Computed values

CsRbPtI6 in F-43m, -2.4% biaxial strain in the (111) plane, other dimensions held | HSE06@PBE | computed band-gap energy: 1.05 eV
MoSiC2 in P6_3mc | PBE | volume per atom: 11.7 Å3/atom
Sn7ZnO8 in Pmm2, (001) in-plane biaxial strain of -1.5% | r2SCAN+D3(BJ) | volume per atom: 16.8 Å3/atom
RhPt2 in P-3m1 | PBEsol | computed band-gap energy: 0.00 eV
SnHfO4 in P2_1/c | PBE | volume per atom: 12.7 Å3/atom
SiZrO4 in I-4m2 | PBE0@PBE | computed band-gap energy: 5.96 eV; vs experimental value: SiZrO4 (amorphous): band gap 6.0 eV
TaVO4 in Cmmm, +1.6% (001) biaxial strain, out-of-plane dimension fixed | MACE-MPA-0 (machine-learned potential) | total energy per atom referenced to zero strain: 6.871 meV atom⁻¹ | half-trace of the in-plane stress tensor (compression negative): 5.740 GPa
YAgO2 in P-6m2, P3m1 starting geometry | LAK (remark: doubtful) | mean density of states in a window of roughly ±0.2 eV centred on EF: 0.060 states/eV per atom
GeBiInTe4, nanosheet | PET-OMat-S (machine-learned potential) | softest optical mode frequency at q = 0 (negative if unstable): -40.43 cm⁻¹
ScGe2SbSe5 in P3m1 | r2SCAN (remark: doubtful: it includes the strain energy of another functional's geometry) | heat of formation: -0.66 eV atom⁻¹
ordered Li0.5Na0.5CoO2 in C2/m | PBEsol | computed band-gap energy: 0.86 eV
TaMnB4 in Pmmm | PBEsol | total magnetic moment per atom: 0.00 Bohr magnetons per atom
PbMgSeTe in P3m1 | WC | volume per atom: 34.2 Å3/atom
rorisite (CaFCl) in P4/nmm, +3.6% biaxial strain in the (100) plane | PBE0@PBE | computed band-gap energy: 7.93 eV
Ba3HfSn2O9 in P4/mmm, -2% biaxial strain in the (001) plane | r2SCAN | total energy per atom referenced to zero strain: 13.76 meV atom⁻¹ | half-trace of the in-plane stress tensor (compression negative): -7.726 GPa
K2SeO in P6_3mc | LDA | lattice parameter a: 4.640 Å | lattice constant c: 9.763 Å | mass density: 3.160 g/cm3 | mean nearest-neighbour (NN) spacing: 2.352 Å | minimum first-shell distance around K: 2.723 Å | distance from potassium to the furthest atom in its first coordination sphere: 3.505 Å